VASP (PBE) predicts that the fluorine-terminated (111) diamond surface has a reaction energy for surface grafting of 1.33 eV per site.

VASP (PBE) predicts that the 3C-SiC(111) C face with a mixed CN/H (2:1) termination at a strain of −0.5% has a reaction energy for surface grafting of 0.433 eV per site.

Our DFT code (LDA) predicts that Br/Si(111) at +0.8% strain has a reaction energy for surface grafting of -0.725 eV per site, a depth of the valence band maximum below the vacuum level of 5.46 eV and an electron affinity of 5.04 eV.

Our DFT code (LDA) predicts that Br on the Si face of 3C-SiC(111) has a reaction energy for surface grafting of -0.00783 eV per site.

PBEsol gives Si(111) terminated with 1/3 ML each of CH₃, F and H at +2% strain a reaction energy for surface grafting of -0.199 eV per site.